Simulation summary

| formula | symmetry | case | functional | remark | result |
|---|---|---|---|---|---|
| WSi2 | I4/mmm | C11b structure, in uniaxial strain normal to (110), lateral lattice held | DFT (r2SCAN) | - | length of the most stretched Si–Si bond at 0% tensile strain 2.628 Å; length of the most stretched Si–Si bond at 1.2% tensile strain 2.653 Å; length of the most stretched Si–Si bond at 3% tensile strain 2.691 Å; length of the most stretched Si–Si bond at 6% tensile strain 2.751 Å; length of the most stretched Si–Si bond at 9% tensile strain 2.813 Å |
| silicon | Fd-3m, cubic | ordered alloy with Ge substituting for 1 of 32 Si atoms, neutral Si31Ge cell of symmetry I-43m, in tension along [111], other stresses relaxed | DFT (r2SCAN) | - | length of the most stretched Si–Si bond at 0% tensile strain 2.359 Å; length of the most stretched Si–Si bond at 1% tensile strain 2.374 Å; length of the most stretched Si–Si bond at 2.5% tensile strain 2.397 Å; length of the most stretched Si–Si bond at 5% tensile strain 2.441 Å; length of the most stretched Si–Si bond at 7.5% tensile strain 2.491 Å; length of the most stretched Si–Si bond at 10% tensile strain 2.546 Å |
| cubic cobalt disilicide | Fm-3m, cubic | fluorite-type structure, in compression along [111], other stresses relaxed | DFT (r2SCAN) | past the first instability in r2SCAN | Si–Si bond length (most elongated bond, 19.3% compressive strain) 2.898 Å; Si–Si bond length (most elongated bond, 19.7% compressive strain) 2.911 Å; Si–Si bond length (most elongated bond, 20% compressive strain) 2.922 Å; Si–Si bond length (most elongated bond, 20.5% compressive strain) 2.938 Å; Si–Si bond length (most elongated bond, 21% compressive strain) 2.957 Å; Si–Si bond length (most elongated bond, 22% compressive strain) 3.057 Å |
| tetragonal molybdenum disilicide | I4/mmm, tetragonal | C11b structure, under a constant hydrostatic pressure of 8 GPa, in tension along [100], other stresses relaxed, stress and strain counted from the hydrostatic state | DFT (r2SCAN) | - | length of the most stretched Si–Si bond at 12.5% tensile strain 2.689 Å |
| orthorhombic titanium disilicide | Fddd, orthorhombic | C54 structure, axes b < a < c, in shear on (001) along [100], other stresses relaxed | DFT (r2SCAN) | - | bond length d of the most stretched Si–Si pair at a shear strain of 0% 2.519 Å; bond length d of the most stretched Si–Si pair at a shear strain of 1.4% 2.525 Å; bond length d of the most stretched Si–Si pair at a shear strain of 3.5% 2.534 Å; bond length d of the most stretched Si–Si pair at a shear strain of 7% 2.552 Å; bond length d of the most stretched Si–Si pair at a shear strain of 10.5% 2.573 Å; bond length d of the most stretched Si–Si pair at a shear strain of 14% 2.606 Å |
| orthorhombic nickel monosilicide | Pnma, orthorhombic | MnP-type structure, axes b < a < c, in compression along [001], other stresses relaxed | DFT (r2SCAN) | - | Si–Si bond length (most elongated bond, 9% compressive strain) 2.744 Å; Si–Si bond length (most elongated bond, 10% compressive strain) 2.758 Å |